Computed values

- unsupported (011) nanosheet comprising 12 cationic layers of antipolar Pbca-HfO2, indexed on a 10.0 × 5.2 × 5.0 Å cell, bare: PBEsol on r2SCAN+rVV10 geometries (remark: not checked against measurements) surface energy γ (mean of both faces) 1.8 J/m^2, E − E(bulk monoclinic P21/c) 381.1 meV per cation, relative energy of the parent bulk polymorph, referenced to bulk monoclinic P21/c 42.3 meV per cation, absolute electrostatic potential energy difference between the vacuum regions on either side of the slab 0.00 eV
- slab model of the orthorhombic Pca21 ZrO2 (010) surface (free-standing, 6 cation layers), polar axis c, at -3% biaxial strain, bare: r2SCAN+rVV10 (remark: not checked against measurements) surface energy γ (mean of both faces, relative to the equally strained crystal) 2.1 J/m^2, relative energy (unstrained monoclinic P21/c bulk taken as zero) 671.0 meV per cation, energy of the corresponding bulk at the same strain with respect to unstrained monoclinic (P21/c) bulk 111.9 meV per cation, absolute electrostatic potential energy difference between the vacuum regions on either side of the slab 0.03 eV
- free-standing (011) slab of monoclinic (P21/c) Hf0.5Zr0.5O2 with 8 cation layers, Hf and Zr in alternate planes, with 1 × (O replaced by NH) on each face per 38 Å² cell: one-shot HSE06 on r2SCAN+rVV10 orbitals and geometries (remark: not checked against measurements) surface energy γ (mean of both faces, relative to the crystal and free NH3 and H2O at 0 K) 2.0 J/m^2, energy with respect to the bulk monoclinic (P21/c) phase and isolated NH3 and H2O molecules at 0 K 575.4 meV per cation, formation energy per NH replacing one O of the pristine slab, using NH3 and producing H2O (negative if favorable) 0.974 eV
- freestanding anatase (I41/amd) TiO2 (001) slab with 6 cation layers, 2×2 cell, with 1 × (O replaced by 2 Cl) on each face per 57 Å² cell: r2SCAN+rVV10 (remark: not checked against measurements) surface energy γ (mean of both faces, relative to the crystal and free HCl and H2O at 0 K) 0.8 J/m^2, ΔE_rxn per O exchanged for 2 Cl (clean-slab reference, HCl consumed, H2O formed, negative if favored) -1.876 eV, absolute electrostatic potential energy difference between the vacuum regions on either side of the slab 0.00 eV, change in ionization potential relative to the bare film (from the bulk VBM, averaged over both surfaces) 1.33 eV
- a free-standing (001) film of 6 cation layers cut from θ (C2/m) Al2O3, indexed on a 11.8 × 2.9 × 5.6 Å cell, bare: HSE06 on r2SCAN+rVV10 geometries (remark: not checked against measurements; it may have no barrier to the lower form; only metastable) surface energy γ (mean of both faces) 2.3 J/m^2, energy relative to the bulk α (corundum, R-3c) phase 462.4 meV per cation, absolute electrostatic potential energy difference between the vacuum regions on either side of the slab 0.00 eV
- ZrAl3 (zirconium trialuminide) (I4/mmm), (103)-oriented surface, outer planes as cut: Al/Al/Al/Zr at depths of 0.0/0.4/0.8/1.2 Å, axes: 4.0 × 4.0 × 17.3 Å: rev-vdW-DF2 (remark: not checked against measurements) surface energy γ (at mid-range chemical potentials) 1.8 J/m^2, surface energy γ (Al-poor limit) 1.8 J/m^2, surface energy γ (Al-rich limit) 1.8 J/m^2
- freestanding rutile-type GeO2 (P42/mnm) nanosheet with (110) faces and a thickness of 2 cation layers, bare: one-shot HSE06 on r2SCAN+rVV10 orbitals and geometries (remark: not checked against measurements) surface energy γ (mean of both faces) 0.8 J/m^2, energy above the bulk P42/mnm rutile phase 459.4 meV per cation
- Mo-Al compound Mo3Al (Pm-3n), (211)-oriented surface, outer planes as cut: Al2Mo2/Mo2/Mo2/Al2Mo2 at depths of 0.0/0.5/1.5/2.0 Å: RPBE//rev-vdW-DF2 (remark: not checked against measurements) surface energy γ (at mid-range chemical potentials) 2.8 J/m^2
- a free-standing (100) film of 6 cation layers cut from cubic (fluorite, Fm-3m) CeO2, with 3 H2O taken up on each face per 29 Å² cell: HSE06 on r2SCAN+rVV10 geometries (remark: the same calculation in r2SCAN+rVV10 missed its lab check) surface energy γ (mean of both faces, relative to the crystal and free H2O at 0 K) -0.2 J/m^2, total-energy change on adsorption per H2O added to the pristine slab (negative if stabilizing) -1.047 eV
- Ni2Si (dinickel silicide) (Pnma), (111)-oriented surface, outer planes as cut: Ni/Si/Si/Ni2 at depths of 0.0/0.6/0.8/1.0 Å, axes: 5.0 × 3.7 × 7.0 Å: RPBE//rev-vdW-DF2 (remark: not checked against measurements) surface energy γ (at mid-range chemical potentials) 1.7 J/m^2
- free-standing (110) film of 7 cation layers cut from zinc blende (F-43m) AlN, indexed on a 4.4 × 4.4 × 4.4 Å cell, bare: HSE06 on r2SCAN+rVV10 geometries (remark: not checked against measurements) surface energy γ (mean of both faces) 2.5 J/m^2, formation energy E_f with respect to bulk wurtzite (P63mc) 640.6 meV per cation, energy of the crystal that it was cut from relative to the bulk wurtzite (P63mc) phase 51.5 meV per cation, absolute electrostatic potential energy difference between the vacuum regions on either side of the slab 0.00 eV
- PtSi (platinum silicide) (Pnma), (011)-oriented surface, outer planes as cut: Pt2/Pt2/Si2/Si2 at depths of 0.0/0.4/1.2/2.2 Å, axes: 5.7 × 3.6 × 6.0 Å: optB88-vdW//rev-vdW-DF2 (remark: not checked against measurements) surface energy γ (at mid-range chemical potentials) 1.6 J/m^2
- TiSi2 (titanium disilicide) (Fddd), (100)-oriented surface, axes: 4.8 × 8.3 × 8.5 Å: RPBE//rev-vdW-DF2 (remark: not checked against measurements) surface energy γ 1.9 J/m^2